DFT results

Calculations on the Nb$_{\mathrm{Zr}}$ defect in baddeleyite (ZrO$_{2}$) (charge -1, spin 1, about C1 symmetry, nucleus: O with 2 Zr at 2.01 to 2.09 Å and 1 Nb at 2.13 Å, 2.13 Å from the atom with the most spin) with DFT-HSE06 yield a net p spin on the atom (in its PAW sphere) of 0.008 electrons.
With DFT-HSE06, we obtain for N on O's site next to N on O's site in HfO2 in Pca21 (charge -1, spin 1/2, on the O site with 3 Hf at a mean 2.10 Å and the O site with 4 Hf at a mean 2.18 Å, about C1 symmetry, nucleus: O with 4 Hf at 2.12 to 2.26 Å, 2.8 Å from the atom with the most spin) (remark: this charge is never the stable one; the electron may be partly the host's own) a net p spin on the atom (in its PAW sphere) of 0.019 electrons.
Calculations on the Mg$_{\mathrm{Al}}$–La$_{\mathrm{Al}}$ complex in alpha-Al$_{2}$O$_{3}$ in R-3c (charge 0, spin 1/2, about C1 symmetry, nucleus: O with 4 Al at 1.86 to 1.99 Å, 2.74 Å from the atom with the most spin) with DFT-HSE06 yield a net p spin on the atom (in its PAW sphere) of 0.019 electrons.